Computed values

palladium monosilicide(100) surface in Pnma, #62, MnP-type structure, axes b < a < c, 16.7 Å slab, a corrugated cut whose sides interlock by 0.03 Å, with Pd outermost on both sides, reconstructed in a cell of 6.13 × 6.91 Å, for the Si atom 0.44 Å below the outermost atom / DFT (r2SCAN) / Bader effective charge Q 0.26 e / nearest-neighbor Si-Si distance 2.437 Å
nickel monosilicide(100) surface in Pnma, #62, MnP-type structure, axes b < a < c, 15.3 Å slab, with a stepped cut in a cell of 6.49 × 6.49 Å at 118°, on one of the slab's two faces, for the Si atom 0.73 Å below the outermost atom / DFT (r2SCAN) (remark: may depend on the slab's thickness) / Bader effective charge Q 0.32 e / d$_{min}$(Si-Ni) 2.207 Å
beryllium oxide(0001) surface in P6$_3$mc, #186, structure: wurtzite, slab: 21.9 Å, cut: stepped, surface cell: 5.39 × 5.39 Å, cell angle: 60°, site: Be on one of the two faces, depth below the outermost atom: 0.43 Å / DFT (r2SCAN) (remark: may depend on the slab's thickness) / Bader effective charge Q 1.74 e / d$_{min}$(Be-O) 1.533 Å
HfSi2 in Cmcm, (110) surface, C49 structure, axes c < a < b, 17.7 Å slab, cut between atomic planes 0.70 Å apart, with Si outermost on both sides, reconstructed in a cell of 3.64 × 15.05 Å, on one of the slab's two faces, for the Si atom 0.01 Å below the outermost atom / DFT (r2SCAN) (remark: r2SCAN probably overstates the clean faces' magnetism; may depend on the slab's thickness; the slab may have begun to change phase, so it may depend on the thickness) / Bader effective charge Q -0.06 e / nearest-neighbor Si-Si distance 2.325 Å / local magnetic moment 0.00 μ_B
Pt in Fm-3m, (311) surface, 15.4 Å slab, with a stepped cut in a cell of 2.79 × 9.24 Å, for the Pt atom 0.89 Å below the outermost atom / DFT (r2SCAN) (remark: a lower, probably false magnetic state was set aside) / Bader effective charge Q -0.01 e / nearest-neighbor Pt-Pt distance 2.666 Å
germanium(100) surface in Fd$\bar{3}$m, #227, outermost Ge atom, slab thickness 19.9 Å, interlayer spacing at the cut 1.42 Å, surface reconstruction in a 8.03 × 8.03 Å² cell / DFT (r2SCAN) / Bader effective charge Q 0.10 e / nearest-neighbor Ge-Ge distance 2.534 Å
Al$_3$Ni$_2$(10$\bar{1}$0) surface in P$\bar{3}$m1, #164, D513 structure, 17.3 Å slab, cut between atomic planes 1.16 Å apart, with Al outermost on one side and Ni and Al on the other, reconstructed in a cell of 6.30 × 6.30 Å at 101°, on the side cut with Ni and Al outermost, for the Al atom 0.26 Å below the outermost atom / DFT (r2SCAN) / Bader effective charge Q 1.43 e / d$_{min}$(Al-Ni) 2.36 Å
indium arsenide(111) surface in F$\bar{4}$3m, #216, stepped cleavage, slab 21.2 Å thick, in-plane lattice vectors of 8.64 and 8.64 Å at 60° to each other, arsenic atom 0.07 Å deeper than the top atom of one face / DFT (r2SCAN) (remark: may depend on the slab's thickness) / Bader effective charge Q -0.61 e / d$_{min}$(As-In) 2.598 Å
lithium fluoride(211) surface in Fm$\bar{3}$m, #225, Li site 0.79 Å under the highest surface atom, stepped slab, 15.5 Å thick, 5.64 × 6.91 Å² cell / DFT (r2SCAN) (remark: the clean faces are a reconstruction, which may need heat to form) / Bader effective charge Q 0.91 e / d$_{min}$(Li-F) 1.836 Å
titanium trialuminide(101) surface in I4/mmm, #139, D0₂₂, stepped cleavage, slab 17.4 Å thick, 5.06 Å × 7.40 Å oblique cell (73°), Al lying 2.44 Å under the outermost atom / DFT (r2SCAN) (remark: r2SCAN probably overstates the clean faces' magnetism) / Bader effective charge Q -0.26 e / nearest-neighbor Al-Al distance 2.677 Å / local magnetic moment 0.00 μ_B
phosphorus(001) surface in Cmce, #64, black-phosphorus-type structure, axes a < c < b, 17.9 Å slab, with a stepped cut in a cell of 3.30 × 10.68 Å, for the P atom 1.28 Å below the outermost atom / r2SCAN+rVV10 / Bader effective charge Q 0.01 e / nearest-neighbor P-P distance 2.223 Å
barium zirconate(110) surface in Pm$\bar{3}$m, #221, cubic perovskite structure, 17.8 Å thick slab, stepped termination in a 5.95 Å × 8.41 Å in-plane cell, for the Zr atom 1.14 Å beneath the topmost atom / DFT (r2SCAN) / Bader effective charge Q 2.51 e / d$_{min}$(Zr-O) 1.92 Å